crystal  symmetry  system  functional  remark  surface formation energy [J/m²]
In5Al  Cmmm  (010) surface, 13.2 Å film  PET-OMat-S (machine-learned potential)  doubtful: this method may have relaxed the cell to another structure than the given one  0.23